ωB97M-V/SMD//B3LYP-D4 run on Si(OH)3-NHSiH3 (silicon nitride cluster model) + H2O at the first intermediate of H3PO4-assisted Si-N cleavage in aqueous solution, 3 further explicit waters, etchant at 1 mol/L, associative path; at this point: adduct finished: Wiberg bond order between the central Si and the leaving N = 0.44, intrinsic atomic orbital (IAO) charge on the Si center = 1.86 e, leaving N atom charge (IAO) = -0.93 e
PBEsol run on interstitial B at the Σ11 (113)[1-10] symmetric tilt grain boundary in L12 Al3Sc, 1 solute atom per 1.11 nm² (remark: not checked against measurements) finished: Δ(2γ_int) per solute atom in the Rice-Wang model, solute in the as-cleaved position (negative = embrittling) = 0.40 eV
r2SCAN+rVV10 run on Ge(100)-(2×1), with one Cl on each dimer atom, etch step (*Ge)2GeCl2 + Cl(g) → (*Ge)GeCl3 + *Ge• (Cl• breaking the Ge-Ge back bond; once the site has reacted with 1 Cl2), 1.28 nm² cell (remark: not checked against measurements; includes the strain of a crowded layer; the path was followed in a higher electronic state; without the halogen atom's spin-orbit coupling) finished: reaction energy from the separated reactants to the product = -2.29 eV
HSE06 run on nitrogen substituting for oxygen in amorphous InGaZnO4 with a low density of 5.53 g/cm³, O site originally coordinated by two Ga at 1.81 and 1.90 Å and one In at 2.14 Å (remark: a learned potential made the glass; not checked against measurements, and a related check on crystals missed; a single hole may be bound too weakly; one site in one model) finished: transition level ε(+/0) measured down from the CBM = 1.34 eV, transition level ε(0/−) measured down from the CBM = 0.57 eV, transition level ε(+/0) measured from the VBM = 1.19 eV, transition level ε(0/−) measured from the VBM = 1.96 eV
ωB97M-V without VV10//ωB97X-D3(BJ) run on gaseous SnMeF2, name: difluoro(methyl)tin (remark: not checked against measurements) finished: static isotropic electronic polarizability α_iso = 7.98 Å³
HSE06-D3(BJ)//r2SCAN+rVV10 run on non-crystalline Al2O3 with 7.2 surface OH groups per square nanometer, MoCl5 adsorbed on a full inhibitor layer of dichlorodimethylsilane (bound by SiMe2Cl2 + H* → SiC2H6Cl* + HCl; 3.6 per nm²), supercell area of 1.11 nm² (remark: not checked against measurements; one patch of a glass that a learned potential made; the slab has a lower form) finished: molecular ΔE_ads (negative for binding) = -0.64 eV
r2SCAN+rVV10 run on a free-standing (0001) film of 6 cation layers cut from wurtzite (P63mc) AlN, 2×2 cell, with 4 × (F⁻ added on the positive face and H⁺ added on the negative face) per 33 Å² cell (remark: not checked against measurements; unsure, as the film's gap is nearly or fully closed in r2SCAN+rVV10; sensitive to the arrangement of H) finished: vacuum level of the positively polarized surface relative to the negatively polarized surface = 5.15 eV
r2SCAN on r2SCAN+rVV10 geometries run on borophosphosilicate glass with three B and two P to 14 Si (modelled as Si28B6P4O75), reaction Si-O + NH3 → Si-NH2 + H-O of one molecule with one Si-O bond, at one 1.65 Å bond picked for a low product, with the attacked Si bonded to 4 O, and the leaving O to 1 P and 1 Si at an angle of 137° to the bond (remark: the same calculation in r2SCAN+rVV10 missed its lab check on reaction energies; the glass is a bond-switching model) finished: reaction energy relative to the gas-phase molecule and the pristine glass (negative = exothermic) = -0.04 eV
CCSD(T)//ωB97X-D3(BJ) run on polar dissociation of an isolated CClBr3 molecule to CBr3⁺ and Cl⁻ by electron impact (remark: not checked against measurements) finished: thermodynamic threshold energy at 0 K = 7.20 eV
RPBE//rev-vdW-DF2 run on reaction CpH* → (Cp)* + H* on Si-terminated tetragonal MoSi2(112) finished: transition-state energy relative to the adsorbed reactant = 1.09 eV, transition-state energy referenced to the vapor-phase reactant = 0.24 eV
LAK on r2SCAN geometries run on amorphous In-Ga-Zn oxide (In:Ga:Zn = 4:1:1), H atom (of a hydroxyl; nearest O at 0.982 and 1.84 Å; its O has In at 2.16 Å (which has 5 O), In at 2.18 Å (5 O)) at an O vacancy holding two H (charge +2; as one H on metal and a hydroxyl; the missing O was bonded to 3 In and 1 Ga; nearest metals In at 2.2 Å, In at 2.2 Å, In at 2.3 Å, Ga at 2.4 Å and In at 3.1 Å) (remark: such values missed their lab check, which had only other elements; a learned potential made the glass) finished: ²H quadrupolar coupling constant (C_Q) = 0.237 MHz, quadrupolar asymmetry parameter η_Q = 0.10
PBEsol run on Mo (space group Im-3m), Pt on Mo's site next to a vacancy of Mo, in the lowest form on its migration path (remark: a rival form or path lies close; this method missed its lab check) finished: relaxation volume = -6.9 Å³
optB88-vdW//rev-vdW-DF2 run on reaction Ru(chd)(CO)3* + O* → Ru(CO)3* + cyclo[CH(O)CH2CH2CHCHCH]* on Ru(0001), chd: 1,3-cyclohexadiene (remark: the same calculation in rev-vdW-DF2 missed its lab check; only an estimate, as no saddle converged) finished: E_a relative to separately adsorbed reactants = 2.34 eV
ωB97M-V//ωB97X-D3(BJ) run on e + Rh(SiH3)(CO)4 → SiH3 + Rh(CO)4+ + 2e (dissociative ionization, gas phase) (remark: not checked against measurements) finished: thermodynamic threshold energy at 0 K = 9.16 eV
PBE0-D3(BJ)/SMD//B3LYP-D4 run on aqueous oxidation of the Si-H bond of Si(OSiH3)(SiH3)2-H (a cluster model of silicon's native oxide) by peracetic acid, 3 additional explicit water molecules, 1 M etchant, stepwise oxidation (remark: this method missed its lab check) finished: Gibbs free energy of association of the separated reactants into the reactant complex at 25 °C = 25.3 kJ mol⁻¹, relative Gibbs free energy of TS1 (Si-O bond forming and 2 H transfers, 25 °C, separated reactants set to zero) = 63.7 kJ mol⁻¹, free energy ΔG of the reaction intermediate referenced to infinitely separated reactants (adduct, 25 °C) = 54.0 kJ mol⁻¹, Gibbs energy at 25 °C of the second activated complex (formation of H–O, scission of Si–H and O–O, transfer of hydrogen) taking the separated reactants as zero = 92.2 kJ mol⁻¹, Gibbs free energy of the product complex relative to the separated reactants at 25 °C = -412.3 kJ mol⁻¹
r2SCAN+rVV10 run on amorphous MoO3, OH coverage 4.1 nm⁻² (native MoOx model), butanethiol adsorbed, supercell area of 1.46 nm² (remark: not checked against measurements; one patch of a glass that a learned potential made) finished: molecular ΔE_ads (negative for binding) = -0.90 eV
ωB97M-V//ωB97X-D3(BJ) run on gaseous Rh(CO)(N2), name: carbonyl(dinitrogen)rhodium finished: Rh 4d AO contribution to the ionized MO (vertical ionization) = 57 %, Rh 5s AO contribution to the ionized MO (vertical ionization) = 35 %, r.m.s. radius of the orbital that loses an electron on vertical ionisation = 1.4 Å
RPBE run on TiSi2 (space group #70), C54 structure, b < a < c, uniaxial strain perpendicular to (100), in-plane lattice parameters fixed finished: true tensile stress at 13.5% strain = 17.2 GPa, true tensile stress at 15% strain = 13.5 GPa
r2SCAN run on amorphous Ta4N5 with one Ta atom replaced by Si, averaged over sites (remark: a learned potential made the glass) finished: Bader charge on the Si atom = 2.39 e, volume of the Bader basin of Si = 6.6 Å³, Si magnetic moment = 0.0 Bohr magnetons, NN distance around Si = 1.73 Å
LAK on r2SCAN geometries run on a-In–Ga–Zn–O with cation ratio In:Ga:Zn = 1:2:1, Ga atom (bonded to 5 O; to 6 O without the defect; 3.79 Å from the defect) at interstitial H (charge -1; as a hydroxyl; nearest metals Ga at 2.5 Å, Ga at 2.6 Å, Ga at 2.6 Å, Ga at 2.6 Å and In at 2.6 Å) (remark: such values missed their lab check; a learned potential made the glass; metals trap two of the electrons, and in HSE06 such forms are almost never as stable as charge +1) finished: gallium-71 quadrupolar coupling C_Q = 16.6 MHz
HSE06 on r2SCAN geometries run on a-In–Ga–Zn–O with cation ratio In:Ga:Zn = 2:1:1, In atom (with a share of the trapped electrons; neighbours O at 2.11, 2.12 and 2.21 Å; nearest metal Zn at 2.66 Å; 4.05 Å from the defect) at interstitial H (charge -1; as a hydroxyl; nearest metals Zn at 2.5 Å, Zn at 2.6 Å, In at 2.6 Å, In at 2.8 Å and Ga at 2.8 Å) (remark: such values missed their lab check, which had only other elements; a learned potential made the glass; metals trap two of the electrons, and in HSE06 such forms are almost never as stable as charge +1; includes a lasting rearrangement of the glass; the sign means little, as η is near 1) finished: indium-115 quadrupolar coupling C_Q = 333 MHz, quadrupolar asymmetry parameter η_Q = 0.93
ωB97M-V//ωB97X-D3(BJ) run on electron ionization of gaseous SiH(CF3) with neutral loss of SiH to leave CF3⁺ and 2 free electrons (remark: not checked against measurements) finished: thermodynamic threshold energy at 0 K = 12.05 eV
ωB97X-D3(BJ) run on the transition state of the gas-phase abstraction AlCl3 + H → AlCl2 + HCl, doublet path finished: length of the breaking Al–Cl bond = 2.51 Å, Mayer bond order of the breaking Al–Cl bond = 0.49, r_H–Cl (forming bond) = 1.39 Å, Mayer bond order of the incipient H···Cl bond = 0.68
ωB97M-V//ωB97X-D3(BJ) run on e + RuF(NH2) → NH2 + RuF+ + 2e (dissociative ionization, gas phase) (remark: not checked against measurements) finished: thermodynamic threshold energy at 0 K = 11.52 eV
RPBE on r2SCAN geometries run on an extra W atom in amorphous Ti35Al15N50, relaxed from the largest voids, mean over sites (remark: the same calculation in r2SCAN missed its lab check; a learned potential made the glass; other atoms move most in some hops; single hops understate the barrier to diffusion) finished: energy barrier of the most facile single hop = 1.93 eV, formation energy of the saddle-point configuration of the lowest-barrier hop, with μ_W = E(bulk W) = 3.88 eV
r2SCAN run on amorphous In-Ga-Zn oxide (In:Ga:Zn = 1:1:2), O atom (bonded to 2 Ga and 1 Zn; to 1 In, 2 Ga and 1 Zn without the defect; 2.57 Å from the defect) at interstitial H (charge +1; as a hydroxyl; nearest metals Zn at 2.3 Å, Zn at 2.6 Å, Zn at 2.6 Å, In at 2.7 Å and In at 2.8 Å) (remark: not checked against measurements; a learned potential made the glass; without the cell's charged background, about 0.2 eV higher per unit of positive charge; with the core hole its sign may differ) finished: initial-state O 1s core-level shift (CLS) from the mean O binding energy in the defect-free film = -0.15 eV, initial-state ΔBE(O 1s) vs. the same atom without the defect = -0.49 eV
HSE06 on r2SCAN+rVV10 geometries run on P21/c monoclinic phase of ZrO2 with Ba dopants at 3.12% of cation sites and charge-neutralizing O vacancies at 1.56% of sites, fully relaxed Zr31BaO63 supercell, one special quasi-random structure (remark: not checked against measurements) finished: calculated bandgap (counting any defect levels) = 5.25 eV
transition-state theory with Eckart tunneling on CCSD(T)//ωB97X-D3(BJ) run on abstraction reaction AlH(CH3)2 + H → AlH(CH2)(CH3) + H2 in the gas phase (remark: this method's rates of abstraction were about tenfold off measurements) finished: decadic logarithm of the reaction rate constant in cm³ per molecule per second at 100 °C in the high-pressure limit = -14.5, decadic logarithm of the reaction rate constant in cm³ per molecule per second at 200 °C in the high-pressure limit = -13.7, decadic logarithm of the reaction rate constant in cm³ per molecule per second at 300 °C in the high-pressure limit = -13.2, decadic logarithm of the reaction rate constant in cm³ per molecule per second at 400 °C in the high-pressure limit = -12.7
ωB97M-V//r2SCAN+rVV10 run on SiH3(NEt2) adsorbed on fluorinated monoclinic HfO2(-111), with 18.3 F per nm², coverage 0.76 per nm², intact (remark: not checked against measurements; the surface is metastable, as it has a lower form; a bond of the surface opens) finished: adsorption energy (negative if bound) = -0.85 eV
binary-encounter-Bethe (BEB) theory on Hartree-Fock orbitals with an ωB97M-V threshold run on gaseous Ru(allyl)Br(CO)3, name: (allyl)bromotricarbonylruthenium (remark: not checked against measurements; Hartree-Fock's electronic state may differ from DFT's) finished: electron-impact ionisation rate coefficient for Maxwellian electrons at kT = 2 eV = 7.1e-16 m³/s, electron-impact ionisation rate coefficient for Maxwellian electrons at kT = 3 eV = 5.1e-15 m³/s, electron-impact ionisation rate coefficient for Maxwellian electrons at kT = 5 eV = 3.1e-14 m³/s, electron-impact ionisation rate coefficient for Maxwellian electrons at kT = 10 eV = 1.5e-13 m³/s
HSE06-D3//r2SCAN+rVV10 run on WCl5 adsorbed on the α-quartz SiO2 (0001) surface (9.7 geminal silanols nm⁻²), adsorbed as the whole molecule, 0.70 per square nanometre (remark: the same calculation in r2SCAN+rVV10 missed its lab check) finished: adsorption energy (negative if bound) = -1.01 eV
PBE0-D3(BJ)//ωB97X-D3(BJ) run on gas-phase dissociation Ru(EtCp)Me → Ru(EtCp) + CH3 (remark: not checked against measurements) finished: ΔE_diss(0 K) = 2.93 eV